Computed values

With r²SCAN, we obtain for H in an interstitial position complexed with N substituting for C in 3C-silicon carbide in F-43m (minimum-energy configuration at every charge state) (remark: not checked against measurements) a P_min (q = 0), lowest principal value of the elastic dipole tensor Pij (P > 0 for expansion) of -2.3 eV, a P2 (q = 0), elastic dipole tensor eigenvalue with P1 ≤ P2 ≤ P3 (positive for expansion) of -0.1 eV and a largest principal value of the elastic dipole tensor in charge state 0 (positive for lattice expansion) of 0.7 eV.